Calculated properties

* free pair of neutral argon and rhenium atoms, lowest-energy state found, with respect to the isolated atoms: scalar-relativistic r²SCAN (remark: not checked against measurements; lacks spin-orbit coupling, which matters here) interaction energy (2.8 Å apart) 0.326 eV, interaction energy (3 Å apart) 0.194 eV, interaction energy (3.25 Å apart) 0.099 eV, interaction energy (3.5 Å apart) 0.046 eV
* the gas-phase dissociation Ir(MeCp)(C2H4)2 → Ir(C2H4)2 + MeCp: B2GP-PLYP-D3(BJ)//ωB97X-D3(BJ) (remark: not checked against measurements) bond dissociation energy at 0 K 4.05 eV
* hydrogen-terminated Si(001)-2×1 surface, reaction H* + H* → H2(g) (recombinative desorption) with one atom from each of two neighbouring top atoms that aren't dimerised (SiH-H and SiH-H), lateral cell area of 2.36 nm²: RPBE//r²SCAN+rVV10 (remark: not checked against measurements) reaction energy (to the separated products) -0.09 eV, reaction energy (to the adsorbed products, before desorption) -0.06 eV, desorption energy of the gaseous product -0.03 eV
* α-cristobalite SiO2(101) with 4.9 single silanols per nm², reaction O-HfI3* + NH3 → O-HfI2(NH2)* + HI (co-reactant's ligand exchange; following O-H* + HfI4 → O-HfI3* + HI; the grafted Hf is bonded to one O and one OH of the surface), 1.63 nm² cell: HSE06-D3(BJ)//r²SCAN+rVV10 (remark: not checked against measurements) adsorption energy before reaction (negative if bound) -1.20 eV, reaction energy (from the separated reactants to the separated products) 0.94 eV, reaction energy (from the separated reactants to the separated products, at the best site found) 0.78 eV, reaction energy (from the separated reactants to the adsorbed products, before desorption) 0.31 eV, desorption energy of the gaseous product 0.64 eV